When interstitial O atom in the vicinity of the SiO2/Si3N4 interface (3.0 Å into the amorphous SiO2 from interface 1, bonded to 2 Si at charge 0, bonded to 2 Si at charge -2) is calculated with r2SCAN (remark: one site in one model; the defect moves or rebonds away from this site; not converged with the cell's size; the same calculation in HSE06 missed its lab check), the defect level (0/-2) above EV of a-Si3N4 is 0.92 eV.